{"formula": "HfMg2Zr", "sg": "P21/m", "xc": "r²SCAN", "(ρλ)_max (worst transport axis) [×10⁻¹⁶ Ω m²]": 27.9}
{"formula": "Ac2Fe2Ge2N", "sg": "C2/m", "xc": "r²SCAN", "(ρλ)_max (worst transport axis) [×10⁻¹⁶ Ω m²]": 79.2}
{"formula": "ZrZn2In", "sg": "P4/mmm", "xc": "r²SCAN", "(ρλ)_max (worst transport axis) [×10⁻¹⁶ Ω m²]": 18.1}
{"formula": "Ca2PtZn4Ga3", "sg": "P-4m2", "xc": "r²SCAN", "(ρλ)_max (worst transport axis) [×10⁻¹⁶ Ω m²]": 23.3}
{"formula": "GaIn2Mg8", "sg": "C2/m", "xc": "r²SCAN", "(ρλ)_max (worst transport axis) [×10⁻¹⁶ Ω m²]": 11.6}
{"formula": "Al5Ca2SnSr3", "sg": "P-6m2", "xc": "r²SCAN", "(ρλ)_max (worst transport axis) [×10⁻¹⁶ Ω m²]": 33.5}
{"formula": "Ag2CuPt5", "sg": "I4/mmm", "xc": "r²SCAN", "(ρλ)_max (worst transport axis) [×10⁻¹⁶ Ω m²]": 30.5}
{"formula": "AgAu2Zn6", "sg": "C2/m", "xc": "r²SCAN", "(ρλ)_max (worst transport axis) [×10⁻¹⁶ Ω m²]": 11.8}
{"formula": "Cu4LaY5", "sg": "P4/mmm", "xc": "r²SCAN", "(ρλ)_max (worst transport axis) [×10⁻¹⁶ Ω m²]": 35.0}
{"formula": "AuPd2Se3", "sg": "P-3m1", "xc": "r²SCAN", "(ρλ)_max (worst transport axis) [×10⁻¹⁶ Ω m²]": 45.7}
{"formula": "Sc2Zr3", "sg": "R-3m", "xc": "r²SCAN", "(ρλ)_max (worst transport axis) [×10⁻¹⁶ Ω m²]": 19.1}
{"formula": "CaRh6Si4", "sg": "P-6m2", "xc": "r²SCAN", "(ρλ)_max (worst transport axis) [×10⁻¹⁶ Ω m²]": 21.5}
{"formula": "Au8MnZn2", "sg": "C2/m", "xc": "r²SCAN", "(ρλ)_max (worst transport axis) [×10⁻¹⁶ Ω m²]": 14.7, "spin polarisation of the current [%]": 32}
{"formula": "Tb2Mn3Cu9P7", "sg": "P-6", "xc": "r²SCAN", "(ρλ)_max (worst transport axis) [×10⁻¹⁶ Ω m²]": 217, "spin polarisation of the current [%]": -7}
{"formula": "Ru2Th2Tl", "sg": "Cmmm", "xc": "r²SCAN", "(ρλ)_max (worst transport axis) [×10⁻¹⁶ Ω m²]": 27.3}
{"formula": "YNiSn4", "sg": "Cmmm", "xc": "r²SCAN", "(ρλ)_max (worst transport axis) [×10⁻¹⁶ Ω m²]": 54.5}